Computed values

r²SCAN+rVV10 gives ordered GeS1.5Se0.5 (Pm) (+1% biaxial strain in the (100) plane) a strain-induced change in total energy of 2.458 meV per atom and an average in-plane stress (tensile positive) of 1.872 GPa.
AM05 predicts that scandium indium aluminum nitride (Sc2In2AlN5) (R-3m) has a theoretical bandgap energy of 1.32 eV.